* C15 HfV$_2$: r²SCAN density of states within about 0.2 eV of the Fermi level 2.365 states/eV per atom